Simulation summary

| compound | case | functional | remark | log10 of the W(110)/Si₃N₄ uptake rate ratio at 150 °C | log10 of the W(110)/Si₃N₄ uptake rate ratio at 250 °C | log10 of the W(110)/Si₃N₄ uptake rate ratio at 350 °C |
|---|---|---|---|---|---|---|
| uncovered W(110) vs. NH₂/NH-terminated amorphous Si₃N₄ (4.3 and 4.3 per nm² respectively) | initial uptake of tricarbonyl(cycloheptatriene)molybdenum after the inhibitor acetylacetone (enol) (100 Pa; a full layer wherever it stays), precursor pressure at the surface 10 Pa | transition-state theory on rev-vdW-DF2//r2SCAN+rVV10 (no better than guessing on published processes) | this method missed its lab check on sticking probabilities; first steps on ideal surfaces, not a film's selectivity; one patch of a glass that a learned potential made; the slab has a lower form; this approach missed its lab check on selectivity; uptake on W(110) is rough | -10.8 | -9.3 | -8.3 |